DFT results

crystal  case  functional  remark  result
amorphous In-Ga-Zn oxide (In:Ga:Zn = 2:1:3)  In atom (neighbours O at 2.09, 2.10, 2.12, 2.19, 2.30 and 2.30 Å; nearest metal Zn at 3.03 Å; 2.33 Å from the defect) at interstitial H (charge +1; as a hydroxyl; nearest metals In at 2.3 Å, Zn at 2.5 Å, In at 2.6 Å, Zn at 3.0 Å and In at 3.1 Å)  DFT-r2SCAN  not checked against measurements; a learned potential made the glass; without the cell's charged background, about 0.2 eV higher per unit of positive charge; with the core hole its sign may differ  initial-state In 1s core-level binding energy shift relative to the In average in the defect-free film -0.56 eV; defect-induced initial-state shift in the In 1s binding energy of the same atom 0.38 eV
a-In–Ga–Zn–O with cation ratio In:Ga:Zn = 4:2:3  In atom (bonded to 5 O; to 6 O without the defect; 2.54 Å from the defect) at an O vacancy (charge 0; the missing O was bonded to 3 In and 1 Zn; nearest metals In at 1.8 Å, Zn at 1.8 Å, In at 2.5 Å, In at 3.1 Å and Zn at 3.6 Å)  DFT-r2SCAN  not checked against measurements; a learned potential made the glass; with the core hole its sign may differ  initial-state In 1s core-level binding energy shift relative to the In average in the defect-free film 0.38 eV; defect-induced initial-state shift in the In 1s binding energy of the same atom 0.58 eV
amorphous In-Ga oxide (In:Ga = 3:1)  In atom (bonded to 6 O; 2.46 Å from the defect) at interstitial H (charge -1; as H on metal; nearest metals In at 1.8 Å, In at 2.2 Å, In at 2.5 Å, In at 3.0 Å and In at 3.1 Å)  DFT-r2SCAN  not checked against measurements; a learned potential made the glass; usually not the lowest form at this charge; without the cell's charged background, about 0.2 eV higher per unit of positive charge; with the core hole its sign may differ  initial-state In 1s core-level binding energy shift relative to the In average in the defect-free film 0.03 eV; defect-induced initial-state shift in the In 1s binding energy of the same atom 0.05 eV
amorphous InGaZnO4 (cooled at 270 K/ps)  In atom (bonded to 6 O; 2.66 Å from the defect) at interstitial H (charge -1; as a hydroxyl; nearest metals Ga at 2.4 Å, In at 2.5 Å, Zn at 2.6 Å, In at 2.7 Å and Zn at 2.7 Å)  DFT-r2SCAN  not checked against measurements; a learned potential made the glass; it may ionize in a larger cell; metals trap two of the electrons, and in HSE06 such forms are almost never as stable as charge +1; includes a lasting rearrangement of the glass; without the cell's charged background, about 0.2 eV higher per unit of positive charge; with the core hole its sign may differ  initial-state In 1s core-level binding energy shift relative to the In average in the defect-free film 0.01 eV; defect-induced initial-state shift in the In 1s binding energy of the same atom 0.38 eV
amorphous In-Zn-O with In:Zn = 1:1  In atom (bonded to 5 O; to 6 O without the defect; 2.34 Å from the defect) at an O vacancy (charge 0; the missing O was bonded to 2 In and 2 Zn; nearest metals Zn at 1.6 Å, In at 2.0 Å, Zn at 2.1 Å, In at 2.3 Å and Zn at 3.4 Å)  DFT-r2SCAN  not checked against measurements; a learned potential made the glass; it may ionize in a larger cell; with the core hole its sign may differ  initial-state In 1s core-level binding energy shift relative to the In average in the defect-free film 0.41 eV; defect-induced initial-state shift in the In 1s binding energy of the same atom 0.28 eV
amorphous In-Zn-O with In:Zn = 1:3  In atom (bonded to 4 O; to 5 O without the defect; 2.46 Å from the defect) at an O vacancy holding two H (charge +2; as one H on metal and a hydroxyl; the missing O was bonded to 2 In and 2 Zn; nearest metals Zn at 1.8 Å, Zn at 2.3 Å, In at 2.5 Å, In at 2.6 Å and Zn at 2.8 Å)  DFT-r2SCAN  not checked against measurements; a learned potential made the glass; without the cell's charged background, about 0.2 eV higher per unit of positive charge; with the core hole its sign may differ  initial-state In 1s core-level binding energy shift relative to the In average in the defect-free film 0.10 eV; defect-induced initial-state shift in the In 1s binding energy of the same atom 0.22 eV
a-In–Ga–Zn–O with cation ratio In:Ga:Zn = 5:1:3  In atom (bonded to 6 O; 3.76 Å from the defect) at interstitial H (charge -1; as H on metal; nearest metals Zn at 1.7 Å, In at 2.0 Å, In at 3.0 Å, Zn at 3.1 Å and In at 3.5 Å)  DFT-r2SCAN  not checked against measurements; a learned potential made the glass; usually not the lowest form at this charge; without the cell's charged background, about 0.2 eV higher per unit of positive charge; with the core hole its sign may differ  initial-state In 1s core-level binding energy shift relative to the In average in the defect-free film -0.42 eV; defect-induced initial-state shift in the In 1s binding energy of the same atom -0.41 eV
a-In–Ga–Zn–O with cation ratio In:Ga:Zn = 1:4:1  In atom (bonded to 6 O; 3.81 Å from the defect) at an O vacancy (charge +2; the missing O was bonded to 1 In and 2 Ga; nearest metals Ga at 1.7 Å, Ga at 2.1 Å, In at 2.8 Å, Zn at 3.0 Å and Ga at 3.4 Å)  DFT-r2SCAN  not checked against measurements; a learned potential made the glass; without the cell's charged background, about 0.2 eV higher per unit of positive charge; with the core hole its sign may differ  initial-state In 1s core-level binding energy shift relative to the In average in the defect-free film -0.37 eV; defect-induced initial-state shift in the In 1s binding energy of the same atom -0.09 eV
amorphous In-Ga-O with In:Ga = 1:1  In atom (neighbours O at 2.08, 2.15, 2.16, 2.24, 2.25 and 2.31 Å; nearest metal In at 3.17 Å), quenched sample no. 3, free of defects  DFT-r2SCAN  not checked against measurements; a learned potential made the glass  initial-state In 1s core-level binding energy shift relative to the In average in the defect-free film -0.15 eV
a-In–Ga–Zn–O with cation ratio In:Ga:Zn = 3:1:1  In atom (bonded to 6 O; 3.89 Å from the defect) at interstitial H (charge +1; as a hydroxyl; nearest metals In at 2.6 Å, In at 2.6 Å, In at 3.0 Å, Ga at 3.2 Å and In at 3.8 Å)  DFT-r2SCAN  not checked against measurements; a learned potential made the glass; without the cell's charged background, about 0.2 eV higher per unit of positive charge; with the core hole its sign may differ  initial-state In 1s core-level binding energy shift relative to the In average in the defect-free film 0.21 eV; defect-induced initial-state shift in the In 1s binding energy of the same atom 0.10 eV
a-In–Ga–Zn–O with cation ratio In:Ga:Zn = 1:3:6  In atom (with a share of the trapped electrons; neighbours O at 2.09, 2.29, 2.37 and 2.52 Å; nearest metal Zn at 2.97 Å; 1.81 Å from the defect) at an O vacancy (charge 0; the missing O was bonded to 2 In, 1 Ga and 1 Zn; nearest metals Zn at 1.8 Å, In at 1.8 Å, Ga at 2.3 Å, In at 2.6 Å and Zn at 3.3 Å)  DFT-r2SCAN  not checked against measurements; a learned potential made the glass; it may ionize in a larger cell; with the core hole its sign may differ  initial-state In 1s core-level binding energy shift relative to the In average in the defect-free film 0.10 eV; defect-induced initial-state shift in the In 1s binding energy of the same atom -0.34 eV
a-In–Ga–Zn–O with cation ratio In:Ga:Zn = 10:1:1  In atom (bonded to 5 O; 2.79 Å from the defect) at an O vacancy holding one H (charge -1; as H on metal; the missing O was bonded to 3 In; nearest metals Ga at 1.6 Å, In at 2.1 Å, In at 2.1 Å, In at 2.2 Å and In at 3.9 Å)  DFT-r2SCAN  not checked against measurements; a learned potential made the glass; it may ionize in a larger cell; metals trap two of the electrons, and in HSE06 such forms are almost never as stable as charge +1; without the cell's charged background, about 0.2 eV higher per unit of positive charge; with the core hole its sign may differ  initial-state In 1s core-level binding energy shift relative to the In average in the defect-free film 0.19 eV; defect-induced initial-state shift in the In 1s binding energy of the same atom 0.05 eV
a-In–Ga–Zn–O with cation ratio In:Ga:Zn = 4:1:1  In atom (bonded to 6 O; 2.97 Å from the defect) at interstitial H (charge -1; as a hydroxyl; nearest metals In at 2.5 Å, Zn at 2.6 Å, In at 2.7 Å, In at 2.7 Å and In at 3.0 Å)  DFT-r2SCAN  not checked against measurements; a learned potential made the glass; it may ionize in a larger cell; metals trap two of the electrons, and in HSE06 such forms are almost never as stable as charge +1; without the cell's charged background, about 0.2 eV higher per unit of positive charge; with the core hole its sign may differ  initial-state In 1s core-level binding energy shift relative to the In average in the defect-free film 0.04 eV; defect-induced initial-state shift in the In 1s binding energy of the same atom -0.01 eV
a-In–Ga–Zn–O with cation ratio In:Ga:Zn = 3:2:1  In atom (bonded to 5 O; 3.44 Å from the defect) at an O vacancy holding one H (charge +1; as H on metal; the missing O was bonded to 2 In, 1 Ga and 1 Zn; nearest metals Ga at 1.9 Å, Zn at 2.5 Å, In at 2.7 Å, In at 3.1 Å and In at 3.6 Å)  DFT-r2SCAN  not checked against measurements; a learned potential made the glass; without the cell's charged background, about 0.2 eV higher per unit of positive charge; with the core hole its sign may differ  initial-state In 1s core-level binding energy shift relative to the In average in the defect-free film 0.13 eV; defect-induced initial-state shift in the In 1s binding energy of the same atom 0.03 eV
a-In–Ga–Zn–O with cation ratio In:Ga:Zn = 2:2:1  In atom (bonded to 6 O; 2.63 Å from the defect) at interstitial H (charge -1; as a hydroxyl; nearest metals Ga at 2.6 Å, In at 2.6 Å, Ga at 2.6 Å, In at 2.7 Å and Ga at 3.1 Å)  DFT-r2SCAN  not checked against measurements; a learned potential made the glass; it may ionize in a larger cell; metals trap two of the electrons, and in HSE06 such forms are almost never as stable as charge +1; without the cell's charged background, about 0.2 eV higher per unit of positive charge; with the core hole its sign may differ  initial-state In 1s core-level binding energy shift relative to the In average in the defect-free film 0.09 eV; defect-induced initial-state shift in the In 1s binding energy of the same atom 0.20 eV
amorphous In-Zn oxide (In:Zn = 5:1)  In atom (bonded to 5 O; to 6 O without the defect; 2.74 Å from the defect) at an O vacancy holding two H (charge 0; as two H on metals; the missing O was bonded to 4 In and 1 Zn; nearest metals Zn at 1.7 Å, In at 2.4 Å, In at 2.6 Å, In at 2.7 Å and In at 2.7 Å)  DFT-r2SCAN  not checked against measurements; a learned potential made the glass; with the core hole its sign may differ  initial-state In 1s core-level binding energy shift relative to the In average in the defect-free film 0.39 eV; defect-induced initial-state shift in the In 1s binding energy of the same atom 0.11 eV
a-In–Ga–Zn–O with cation ratio In:Ga:Zn = 3:1:2  In atom (neighbours O at 2.05, 2.15, 2.21 and 2.50 Å; H at 1.78 Å; nearest metal Zn at 3.31 Å; 1.78 Å from the defect) at an O vacancy holding one H (charge +1; as H on metal; the missing O was bonded to 2 In and 1 Ga; nearest metals In at 2.0 Å, In at 2.4 Å, Ga at 2.4 Å, Ga at 3.2 Å and Zn at 3.5 Å)  DFT-r2SCAN  not checked against measurements; a learned potential made the glass; without the cell's charged background, about 0.2 eV higher per unit of positive charge; with the core hole its sign may differ  initial-state In 1s core-level binding energy shift relative to the In average in the defect-free film 0.30 eV; defect-induced initial-state shift in the In 1s binding energy of the same atom 0.16 eV
amorphous In-Zn oxide (In:Zn = 2:1)  In atom (bonded to 6 O; 3.86 Å from the defect) at an O vacancy holding one H (charge +1; as H on metal; the missing O was bonded to 3 In; nearest metals In at 2.0 Å, In at 2.1 Å, In at 2.8 Å, In at 3.3 Å and In at 3.7 Å)  DFT-r2SCAN  not checked against measurements; a learned potential made the glass; without the cell's charged background, about 0.2 eV higher per unit of positive charge; with the core hole its sign may differ  initial-state In 1s core-level binding energy shift relative to the In average in the defect-free film -0.06 eV; defect-induced initial-state shift in the In 1s binding energy of the same atom 0.11 eV
a-In–Ga–Zn–O with cation ratio In:Ga:Zn = 1:3:2  In atom (bonded to 5 O; 2.66 Å from the defect) at an O vacancy (charge +2; the missing O was bonded to 2 In, 1 Ga and 1 Zn; nearest metals Ga at 2.1 Å, In at 2.3 Å, Zn at 2.5 Å, In at 2.7 Å and Ga at 3.6 Å)  DFT-r2SCAN  not checked against measurements; a learned potential made the glass; includes a lasting rearrangement of the glass; without the cell's charged background, about 0.2 eV higher per unit of positive charge; with the core hole its sign may differ  initial-state In 1s core-level binding energy shift relative to the In average in the defect-free film 0.55 eV; defect-induced initial-state shift in the In 1s binding energy of the same atom 0.36 eV
a-In–Ga–Zn–O with cation ratio In:Ga:Zn = 2:1:1  In atom (bonded to 4 O and 1 H; to 5 O without the defect; 1.94 Å from the defect) at an O vacancy holding one H (charge +1; as H on metal; the missing O was bonded to 3 In and 1 Zn; nearest metals Zn at 1.9 Å, In at 2.1 Å, In at 2.5 Å, In at 2.6 Å and Zn at 3.5 Å)  DFT-r2SCAN  not checked against measurements; a learned potential made the glass; without the cell's charged background, about 0.2 eV higher per unit of positive charge; with the core hole its sign may differ  initial-state In 1s core-level binding energy shift relative to the In average in the defect-free film 0.44 eV; defect-induced initial-state shift in the In 1s binding energy of the same atom 0.47 eV
In2O3 in the amorphous state  In atom (neighbours O at 2.10, 2.14, 2.22, 2.25, 2.29 and 2.30 Å; nearest metal In at 3.25 Å), quenched sample no. 3, free of defects  DFT-r2SCAN  not checked against measurements; a learned potential made the glass  initial-state In 1s core-level binding energy shift relative to the In average in the defect-free film 0.24 eV
a-In–Ga–Zn–O with cation ratio In:Ga:Zn = 1:2:1  In atom (bonded to 5 O; to 4 O without the defect; 3.36 Å from the defect) at interstitial H (charge -1; as H on metal; nearest metals In at 1.8 Å, In at 2.6 Å, In at 3.2 Å, In at 3.4 Å and Ga at 3.4 Å)  DFT-r2SCAN  not checked against measurements; a learned potential made the glass; usually not the lowest form at this charge; without the cell's charged background, about 0.2 eV higher per unit of positive charge; with the core hole its sign may differ  initial-state In 1s core-level binding energy shift relative to the In average in the defect-free film 0.05 eV; defect-induced initial-state shift in the In 1s binding energy of the same atom -0.23 eV
amorphous In-Ga-O with In:Ga = 2:1  In atom (neighbours O at 2.16, 2.20, 2.24, 2.24 and 2.27 Å; H at 1.90 Å; nearest metal In at 3.27 Å; 1.9 Å from the defect) at an O vacancy holding two H (charge +2; as one H on metal and a hydroxyl; the missing O was bonded to 4 In; nearest metals In at 2.1 Å, In at 2.2 Å, In at 2.3 Å, In at 2.6 Å and In at 3.6 Å)  DFT-r2SCAN  not checked against measurements; a learned potential made the glass; without the cell's charged background, about 0.2 eV higher per unit of positive charge; with the core hole its sign may differ  initial-state In 1s core-level binding energy shift relative to the In average in the defect-free film 0.32 eV; defect-induced initial-state shift in the In 1s binding energy of the same atom 0.25 eV
amorphous In-Ga oxide (In:Ga = 1:2)  In atom (bonded to 6 O; 3.30 Å from the defect) at an O vacancy (charge +2; the missing O was bonded to 1 In and 2 Ga; nearest metals In at 1.9 Å, Ga at 2.0 Å, Ga at 2.1 Å, In at 3.3 Å and In at 3.4 Å)  DFT-r2SCAN  not checked against measurements; a learned potential made the glass; includes a lasting rearrangement of the glass; without the cell's charged background, about 0.2 eV higher per unit of positive charge; with the core hole its sign may differ  initial-state In 1s core-level binding energy shift relative to the In average in the defect-free film 0.55 eV; defect-induced initial-state shift in the In 1s binding energy of the same atom 0.50 eV